At the PET-MAD-S 1.6 (machine-learned potential) level, Fr2RbH3 [I4/mmm] (-1% biaxial strain in the (100) plane) shows an atomic volume of 31.3 A^3/atom. At the DFT-LDA level, monoclinic GaSCl [P21/m] shows a lowest Γ-point phonon frequency excluding acoustic modes (imaginary reported as negative) of 65.90 cm^-1. According to r2SCAN meta-GGA, stannite SnZnAg2Te4 has a formation energy per atom of -0.25 eV atom⁻¹. According to PET-OMAD-S (machine-learned potential), orthorhombic Sc2AsSe [Pmmn] has a formation energy per atom of -1.62 eV atom⁻¹. According to r2SCAN meta-GGA, cubic perovskite MoBaO3 (remark: without LO-TO splitting) has a highest Γ-point phonon frequency of 532 cm^-1. At the DFT (PBEsol) level, orthorhombic Al2BP3 [Imm2] (+0.75% equibiaxial strain in (001)) shows a strain energy of 1.017 meV atom⁻¹ and a half-trace of the in-plane stress tensor (compression negative) of 1.272 GPa. At the DFT (PBEsol) level, rhombohedral RhRbTe2 [R-3m] shows an elastic constant C13 of 27.16 GPa, an elastic constant C33 of 53.00 GPa, an elastic constant C44 of 21.79 GPa, a Voigt-Reuss-Hill Poisson ratio ν_VRH of 0.276, a polycrystalline longitudinal sound velocity of 3.455 km/s and a S-wave velocity of the polycrystalline material of 1.923 km/s. According to r2SCAN meta-GGA, tetragonal Au3Fe [I4/mmm] has an atomic volume of 16.5 A^3/atom.